Calculated properties

Q: What does r2SCAN with HSE06 band edges give for a barium vacancy in BaTa₂V₂O₁₁ [R3̄m, no. 166] (growth conditions most conducive to defect formation) (remark: By its imaginary polar vibration the perfect crystal would distort at 0 K, and these numbers are for the undistorted form)?
A: The defect formation energy E^f for a mid-gap Fermi level is 1.59 eV.

Q: What does r2SCAN+rVV10 give for the (0 1 0) face of Sr₅YSe₆ [C2/m, no. 12] (terminated by 2 Sr, with 2 Se beneath)?
A: The shift of the outer Sr atoms toward the vacuum, relative to the slab midplane is -0.06 angstrom.

Task: estimate the r2SCAN with HSE06 band edges result for interstitial S in GeS2 [I-42d] (in the growth that favours it most) (remark: further charges may be stable).
Answer: defect formation energy at the valence band maximum (q = +3) 0.65 eV, defect formation energy at the valence band maximum (q = +2) -0.17 eV, defect formation energy at the valence band maximum (q = +1) 0.38 eV and defect formation energy at the valence band maximum (q = 0) 0.97 eV

Q: What does r2SCAN with HSE06 band edges give for an indium vacancy in In₂Ti₂O₇ [C2/m, no. 12] (growth conditions most conducive to defect formation)?
A: The defect formation energy E^f for a mid-gap Fermi level is 4.03 eV.

Task: estimate the r2SCAN+rVV10 result for the (0 1 0) face of NH₄Sn(SO₄)F [P2₁/c, no. 14] (SnO-terminated, with SO beneath).
Answer: surface formation energy 0.3 J/m^2

Task: estimate the r²SCAN result for the (011) surface of Ba3CaSn2 [Ibam] (ending in Sn over Ba).
Answer: surface formation energy 0.5 J/m^2

Task: estimate the r2SCAN+rVV10 result for a neutral Se vacancy in Y2MgSe4 [Fd-3m] (Se-rich).
Answer: formation energy without structural relaxation 4.91 eV and total magnetic moment change ΔM 0.0 μB

Q: What does HSE give for a titanium substitutional on indium complexed with a silicon substitutional on indium in cubic In₂O₃ (remark: shallow levels aren't counted)?
A: The highest stable charge state is 3 e and the lowest stable charge state q_min is 2 e.

Q: What does r²SCAN give for the (0001) surface of Zr5Al3 [P63/mcm] (ending in half a plane of Zr over Zr3Al3)?
A: The shift of the outer Zr atoms toward the vacuum, relative to the slab midplane is -0.01 angstrom.

Q: What does r²SCAN give for a neutral Sn vacancy in U3Ni3Sn4 [I-43d] (Sn-rich)?
A: The E_form is 2.5 eV.

Task: estimate the r²SCAN result for the (1 1 4) face of Cu₃Si [I4/mmm, no. 139] (Cu₃Si-terminated, with Cu₃Si beneath).
Answer: direction-averaged surface stress (tensile positive) 3.6 N/m

Q: What does r2SCAN+rVV10 with HSE06 band edges give for a nitrogen substitutional on sulfur in 1T-HfS₂ [P3̄m1, no. 164] (growth conditions most conducive to defect formation)?
A: The defect formation energy E^f for a mid-gap Fermi level is 1.08 eV.

Task: estimate the HSE result for migration of the palladium interstitial in InP [F4̄3m, no. 216] (zinc-blende, neutral).
Answer: migration barrier for 3D diffusion 0.58 eV

Q: What does r²SCAN give for the (1 0 0) face of Mg₂Ta₂O₇ [P1̄, no. 2] (Mg-terminated, with O beneath)?
A: The direction-averaged surface stress (tensile positive) is -0.4 N/m.

Q: What does r2SCAN+U give for the (11-1) surface of NiP2O6 [C2/c] (ending in O (out of PO) over P, O, O (out of NiO), O and 2 O and, on the other side, ending in O over Ni (out of NiO), O, PO, O, O, O, PO, P (out of PO) and O)?
A: The mean surface excess energy per unit area is 0.78 J/m^2, the occupied surface-state energy relative to the VBM is 1.17 eV, the empty surface state depth below E_C is 1.04 eV and the mean tensile surface stress τ (in-plane average) is 0.8 N/m.

Q: What does r²SCAN give for a dilute titanium substitutional on molybdenum in Mo₂C [P3̄1m, no. 162] (remark: with a chemical potential of -0.02 eV for the replaced atom)?
A: The heat of solution with respect to the pure elemental solute is -1.60 eV.